Formula & Space group & Case & Method & Maximum minus minimum axial CTE (300–1200 K, MD with a DFT-corrected MLIP) [ppm/°C] \\
\hline
Sc$_{2}$Te$_{3}$ (scandium(III) telluride) & R$\bar{3}$m, no. 166 & temperature: 1200 & PET-MAD corrected by r2SCAN & 4.1 \\